First-principles data

r2SCAN+rVV10 predicts that one CH4 molecule in densified amorphous SiO2 (at one cell's bottleneck, in a ring of 8 Si and 8 O atoms, centred 1.65 Å from the nearest atom of the undisturbed glass, closest contact H to O 1.94 Å, at the transition state) (remark: the glass is a bond-switching model) has a harmonic wavenumber ν̃ of the 13th highest guest mode in a rigid glass matrix of 360 cm^-1 and a harmonic wavenumber ν̃ of the 14th highest guest mode in a rigid glass matrix of 260 cm^-1.